MnO6Sn2 (Pbcn) by HSE => calculated direct gap Eg^dir 3.38 eV, density 6.63 g/cc, formation energy with respect to competing phases 47 meV/atom
C5Ta6 (C2/m) by r²SCAN => bulk modulus B0 286 GPa
Mg3ZnO4 (Cm), (11-1) surface by r²SCAN => specific surface energy 1.40 J/m2
Au4Mn (I4/m) by r²SCAN => net magnetic moment μ 0.87 μB/atom [measured: saturation moment per atom 0.83 μB (macroscopic magnetization)]
MoNTa (P4/nmm) by DFT-LDA => density 13.51 g/cc, formation energy with respect to competing phases -5 meV/atom, DOS at the Fermi level 0.24 per eV per atom
Ca3LiO6Os (R-3c), (11-20) facet by r²SCAN => specific surface energy 1.12 J/m2
Mn2B3 (Cmcm), (131) surface by r²SCAN => r²SCAN adsorption energy of O -0.99 eV
MgHg3S4 (P-43m) by r²SCAN => bulk modulus B0 59 GPa
Br24Cs16Hg7I8Pb (Cm) by HSEsol => calculated direct gap Eg^dir 3.15 eV, calculated band-gap energy (incl. SOC) 3.00 eV, density 4.60 g/cc, formation energy with respect to competing phases 14 meV/atom
Ag16MoSe8Sn7Te16 (Pm), no spin by r2SCAN+rVV10 => calculated bandgap energy 0.14 eV
Pd8Sb4Tm3 (Fm-3m) by GGA-PBEsol (remark: 4f moments left out) => net magnetic moment μ 0.00 μB/atom
InO3Sc (R-3) by HSE => HSE06 minimum same-k energy spacing from the lowest conduction band to the next near the conduction band minimum (up to 5 eV) 2.05 eV
CuBe2InS4 (I-42m), (101) surface by r²SCAN => specific surface energy 0.58 J/m2
MgSe2Zn (P-4m2), (100) facet by r2SCAN+rVV10 (remark: from the mean of two faces 0.5 eV apart) => semilocal electron affinity χ = E_vac − EC 3.82 eV, VBM depth below vacuum (semi-local functional) 6.24 eV
Ge2LaMnRu (I-4m2) by r²SCAN => ΔEf -0.68 eV atom⁻¹
Li2MgO4Si (Pc) by HISS => calculated HISS band gap 7.96 eV, offset of the lowest direct gap above the band gap calculated with HISS 0.15 eV
Bi4O12Ti3 (Cc) by HSE => ΔEf -2.12 eV atom⁻¹
InPd5Se2 (I4/mmm) by r2SCAN+rVV10 => bulk modulus B0 60 GPa
Bi2Ga4SnTe (I-42m) by HSE06+D3 => volume 29.6 A^3/atom
TiS (P-6m2) by DFT-LDA => bulk modulus B0 168 GPa
Cu3PtY4 (Pmm2) by r²SCAN => bulk modulus B0 79 GPa
In8O28Si7Zr (Cm) by r2SCAN, from the elastic constants => vL (polycrystal) 6.82 km/s, polycrystalline shear wave velocity vs 3.44 km/s, ΘD (elastic) 494 K
Be3Te4Zn (P-43m) by r²SCAN => bulk modulus B0 57 GPa
Nb5Pd2 (I4/mmm) by r2SCAN+rVV10 => ΔEf -0.19 eV atom⁻¹